With HSE06@PBE, we obtain for the (010) surface plane of InGa2P3 [Imm2, no. 44] (11.8 Å film) a calculated band gap of 1.52 eV.
With GGA-PBE, we obtain for the (110) surface plane of MgZrRuIn [P4mm, no. 99] (11.6 Å film) a work function of 4.06 eV.
Experimentally, bulk HfO2 (phase not stated) has a smallest direct gap of 5.9 eV. With LDA, we obtain for the (100) surface of HfO2 [P42/nmc] (7.1 Å film) a calculated smallest direct gap of 3.764 eV.
Calculations on NaCl-type indium monoselenide with GGA-PBEsol yield a volume of 24.6 Å³ per atom.
Calculations on W2MoS5Se [Cm, no. 8] with PET-OMat-S+D3(BJ) (machine-learned potential) yield a volume of 18.0 Å³ per atom.
With HSE06@PBE, we obtain for a two-dimensional structure of SbBr3 (antimony tribromide) [C2/m, no. 12] (2 layers) an ionization potential of 7.07 eV.
Calculations on the (100) surface of PtRu2GaAl2 [Cmmm] (8.5 Å film) with PET-OMat-S (machine-learned potential) yield a surface energy of 1.83 J/m².
Calculations on Mg4SnGeSi2N8 [P1, no. 1] with GGA-PBEsol yield a formation energy of -0.90 eV per atom.